r2SCAN run on Sc4IrPd2 (R-3m) finished: width of the photon-energy range with hyperbolic dispersion = 0.00 eV, average imaginary part of the interband relative permittivity (800–2500 nm) = 39
r2SCAN+rVV10 run on Tl2Pu2TiS6 (C2/m) finished: on-site magnetic moment m_Pu = 4.65 Bohr magnetons, on-site magnetic moment m_Ti = 0.18 Bohr magnetons
r2SCAN+rVV10 run on RbK2PuBr6 (P21/c) finished: energy above the convex hull = 43 meV atom⁻¹, cohesive energy E_c = 3.50 eV per atom, theoretical density = 4.02 g cm⁻³, formation energy with SOC = -1.956 eV per atom
r2SCAN+rVV10 shifted to the HSE06 gap run on RbKHg2Br6 (R3) finished: refractive index for 589 nm light polarised normal to the c axis = 2.60, real part of the refractive index for E ∥ c at 589 nm = 2.38
r2SCAN run on Heusler ErPd2Sn finished: formation energy per atom = -0.93 eV per atom
r2SCAN run on SrAg2Zn4 (I4/mmm) (remark: metallic, and in good metals electrons carry most of the heat) finished: Pugh's ratio B/G = 2.48, longitudinal elastic wave velocity (v_l) = 3.86 km/s, transverse speed of sound = 1.98 km/s, average speed of sound = 2.21 km/s, θ_Debye = 250 K, κ_min = 0.63 W/(m K)
r2SCAN run on Hf2CoSi2 (C2/m) finished: distance between the nearest cobalt and silicon atoms = 2.24 Å, distance between the nearest hafnium and silicon atoms = 2.66 Å
r2SCAN run on Y2MgIr3Ga4 (P-4m2) finished: DOS at E_F with SOC = 0.48 per eV per atom